Simulation summary

Within r2SCAN meta-GGA, a missing gallium atom with 2 added H near the interface of amorphous Al$_{2}$O$_{3}$ on amorphous InGaZnO$_{4}$ (at a depth of 2.2 Å in amorphous InGaZnO$_{4}$ from interface 1) (remark: one site in one model; a metastable level in HSE06; the glass itself may hold the carrier; the passivant doesn't stay bonded at the defect; includes a wider rearrangement of the stack; an unsure charge correction; the same calculation in HSE06 missed its lab check) is found to have a 0/-1 CTL referenced to the VBM of amorphous InGaZnO$_{4}$ of 0.32 eV.